* Al2PAs (R3m), at 6 GPa: GGA-PBEsol relative volume change -6.387 %
* InGa3TeSe3 (P3m1), at 6 GPa: PBE+D3(BJ) relative volume change -12.92 %
* K5LiSe3 (P-62m), at 2 GPa: GGA-PBE relative volume change -12.16 %
* La₂FeAlO₆ (P4/mmm, tetragonal), at 6 GPa: GGA-PBE relative volume change -2.916 %
* HfSi₃C₂Ge₂ (P3m1, trigonal), at 3 GPa: GGA-PBE relative volume change -2.386 %
* Pb₃C₂Ge (P3m1, trigonal), at 3 GPa: GGA-PBEsol relative volume change -4.262 %
* GeSb2Te4 (I-4m2), at 1.5 GPa: GGA-PBEsol relative volume change -2.938 %
* WReO₆ (P4/mmm, tetragonal), at 7.5 GPa: GGA-PBE relative volume change -2.929 %
* W₃Mo₅N₈ (P6̄m2, hexagonal), at 8 GPa: r²SCAN relative volume change -2.002 %
* Ba₂TiZrO₆ (P4/mmm, tetragonal), at 3 GPa: GGA-PBEsol relative volume change -1.693 %
* KLiO₈I₂ (R3̄m, rhombohedral), at 7.5 GPa: GGA-PBEsol relative volume change -17.64 %
* AgAlO₂ (R3m, rhombohedral), at 1.5 GPa: GGA-PBE relative volume change -0.991 %
* NaBiHf₂O₆ (P4/mmm, tetragonal), at 20 GPa: r²SCAN relative volume change -8.729 %
* A-type Y₂O₃, at 2.5 GPa: GGA-PBE relative volume change -1.766 %
* TaMo2N3 (P-3m1), at 9 GPa: r²SCAN relative volume change -2.497 %
* Ba2BiTaO6 (P4/mmm), at 6 GPa: GGA-PBE relative volume change -4.826 %
* NiAu₂InSn (P3m1, trigonal), at 3 GPa: GGA-PBE relative volume change -3.506 %
* WReS4 (P-6m2), at 4 GPa: rev-vdW-DF2 relative volume change -6.857 %
* InGaN₂ (P6₃mc, hexagonal), at 2 GPa: GGA-PBEsol relative volume change -1.232 %
* ZrW₃TiC₅ (R3m, rhombohedral), at 12 GPa: GGA-PBEsol relative volume change -3.352 %
* Au₂CuSn₃ (R3̄c, rhombohedral), at 3 GPa: GGA-PBEsol relative volume change -2.966 %
* SiGeO₄ (P1, triclinic), at 4 GPa: r²SCAN relative volume change -22.44 %
* Ta5CN4 (R-3m), at 1.5 GPa: GGA-PBEsol relative volume change -0.438 %
* Ga₃AlN₂As₂ (P3m1, trigonal), at 7.5 GPa: GGA-PBE relative volume change -7.192 %
* CsPbI₂Br (P4/mmm, tetragonal), at 1 GPa: GGA-PBEsol relative volume change -4.616 %
* PbCdSTe (P4/mmm, tetragonal), at 1 GPa: GGA-PBE relative volume change -2.097 %
* GaAl₃Sb₄ (P4̄m2, tetragonal), at 2 GPa: DFT-LDA relative volume change -3.228 %
* YbReMnSb₂ (P3m1, trigonal), at 4 GPa: GGA-PBE relative volume change -4.877 %
* AuCu₅Sn₆ (P3̄m1, trigonal), at 8 GPa: r²SCAN relative volume change -7.205 %
* La₂SnN₂S₂ (P6̄m2, hexagonal), at 3 GPa: r²SCAN relative volume change -3.036 %
* SnSi₄C₅ (P3m1, trigonal), at 3 GPa: GGA-PBE relative volume change -1.537 %
* PbCaSn₂O₆ (P4/mmm, tetragonal), at 4 GPa: GGA-PBE relative volume change -2.538 %